* O vacancy with added H and OH near the interface of amorphous SiO2 on amorphous InGaZnO4 (model 2), in the amorphous SiO₂, 5.7 Å away from interface 1: r2SCAN (remark: one site in one model; shallow levels aren't counted; a lower structure may be missing) stable charge across the gap of amorphous InGaZnO4 0.00 e